At the r2SCAN+U+rVV10 level, AlTiCl$_{6}$ in P$\bar{3}$1m, No. 162 shows a formation energy per atom of -1.78 eV atom⁻¹. At the r2SCAN+U level, spinel Li$_{2}$NiGe$_{3}$O$_{8}$ (remark: the magnetic order is undecided) shows a maximum magnetic moment on an individual atom of 1.69 μB, a saturation magnetization of 0.17 T and an energy by which FM order is favored over the best competing order of 0.0 meV per magnetic atom. According to r2SCAN+rVV10 with independent particles and G0W0's gap, where absorption reaches 1 per μm, LiGaAs$_{4}$ in P2$_{1}$/c, No. 14 (gap: G0W0, wavelength: 589, thickness: 30) (remark: by direct transitions alone, 0.42 eV above the indirect gap) has a photon energy at which the absorption coefficient reaches 1 μm⁻¹ of 2.04 eV. According to HSEsol, CsHgScTeSe$_{2}$ in Cmcm, No. 63 (remark: without LO-TO splitting) has a highest Γ-point phonon frequency of 246 cm-1. At the Boltzmann equation in PET-MAD, on a structure that the potential relaxed and DFT didn't level, CuCdGe3As5 in P1 (temperature: 300) shows a κ$_{C}$/(κ$_{P}$ + κ$_{C}$) at 300 K (phonon BTE, ML potential) of 1.39 %, a proportion of heat-carrying phonon scattering due to 4-phonon interactions at 300 K (Peierls-Boltzmann equation, machine-learning force field) of 7.6 %, a phonon mean free path at 50% cumulative lattice thermal conductivity at 300 K (BTE, machine-learning potential) of 155.2 nm, a MLIP lattice thermal conductivity in the a direction at 300 K from the phonon BTE of 7.86 W/mK, a MLIP-based phonon thermal conductivity in the b direction at 300 K from Boltzmann transport theory of 7.94 W/mK and a c-axis lattice thermal conductivity at 300 K from the Boltzmann transport equation with a machine-learned potential of 7.84 W/mK. According to r2SCAN+rVV10, Sr$_{3}$Al$_{2}$P$_{4}$ in C2/c, No. 15 has a calculated electronic band gap of 1.57 eV. At the r2SCAN level, the (111) surface of Ba2Te7O16 in C2 shows a surface energy γ of 0.33 J/m^2. According to Boltzmann transport at a constant relaxation time (r2SCAN's bands fitted to HSE06's, with spin-orbit coupling), Cu3Au3Ta2Te8 in R3m (temperature: 900, bands: hse06, doping: 19) has a Seebeck coefficient at 900 K and an electron concentration of 10¹⁹ cm⁻³ in the constant relaxation time approximation of -541 μV K⁻¹, an electron inertial (conductivity) effective mass at 900 K for n = 10¹⁹ cm⁻³ of 2.39 m_e, an electron Fermi-surface complexity factor (carrier density 10¹⁹ cm⁻³, T = 900 K) of 0.9, an n-type PF_max (900 K, τ = 10 fs) of 22.6 μW/(cm K²), a maximum n-type power factor along the best axis at 900 K (τ = 10 fs) of 25.5 μW/(cm K²) and an n-type power factor anisotropy at 900 K (best-axis peak over worst-axis value at the same doping) of 1.2. According to PBEsol, Pd5CuZn3 in I4mm has an electrical resistivity of a square nanowire 8 nm wide at 300 K of 22.0 μΩ-cm. According to r2SCAN+rVV10, AgBi$_{8}$Cu$_{7}$O$_{8}$Se$_{2}$S$_{6}$ in Pm, No. 6 has a net magnetic moment μ of 0.00 μB per atom. According to r2SCAN with the coupling to phonons, Al$_{2}$B$_{5}$ in C2/m, No. 12 (spin-orbit: if heavy) has a Sommerfeld constant from r2SCAN with any spin-orbit coupling correction included of 3.37 mJ/(mol K²). According to HSE06+D3, Sb2Te3 in R-3m has a calculated lowest direct bandgap of 0.20 eV, a ρ$_{calc}$ of 6.84 g/cc and a decomposition energy ΔE$_{d}$ (compound minus competing phases) of -34 meV/atom. Experiment gives Sb2Te3 (R-3m) a density of 6.44 g/cm³ (tetradymite).